Computed values

ωB97X-D3(BJ) predicts that gaseous CH2NHMe (name: methylaminomethyl radical) has a ZPE correction of 2.154 eV.